First-principles data

MACE-MPA-0 (machine-learned potential) predicts that orthorhombic Fe2Mn2Pd3 [Imm2] has a ΔH_f of 0.02 eV per atom.

r2SCAN gives monoclinic C4Nb2Zr3 [C2/m] a ΔH_f of -0.93 eV per atom.

PBEsol gives orthorhombic CuGaMgTi [Pmmm] a ΔH_f of -0.21 eV per atom.

PET-OMat-S (machine-learned potential) predicts that orthorhombic As2Ba2Hg [Cmc2_1] has a ΔH_f of -0.87 eV per atom.

PBEsol predicts that Al7As3P4 [R3m] has a ΔH_f of -0.51 eV per atom.

MACE-MPA-0 (machine-learned potential) predicts that rhombohedral Ce2H4Se [R-3m] has a ΔH_f of -0.94 eV per atom.

r2SCAN+rVV10 predicts that orthorhombic Mo3Se8Ta [Imm2] has a ΔH_f of -0.79 eV per atom.

PBEsol gives tetragonal TiZn5Zr4 [P4/mmm] a ΔH_f of -0.28 eV per atom.

PBEsol+D3(BJ) gives LaAsSb [P4/nmm] (remark: doubtful: it includes the strain energy of another functional's geometry) a ΔH_f of -0.94 eV per atom.

HSE06 predicts that BaMo2O4 [Imma] (remark: doubtful: it includes the strain energy of another functional's geometry) has a ΔH_f of -1.96 eV per atom.

MACE-MPA-0 (machine-learned potential) predicts that ScWNi [Imma] has a ΔH_f of -0.12 eV per atom.

PBEsol gives orthorhombic LaLuP2 [Imma] a ΔH_f of -1.52 eV per atom.

r2SCAN predicts that tetragonal LaMn12 [I4/mmm] (remark: doubtful) has a ΔH_f of 0.05 eV per atom.

PBEsol predicts that tetragonal Co5Fe7MnNi [P4mm] (remark: doubtful) has a ΔH_f of 0.02 eV per atom.

MACE-MPA-0 (machine-learned potential) gives orthorhombic Mn3Zn11 [Immm] a ΔH_f of 0.02 eV per atom.

LDA gives tetragonal Br5K2STa [I4mm] (remark: doubtful: it includes the strain energy of another functional's geometry) a ΔH_f of -1.51 eV per atom.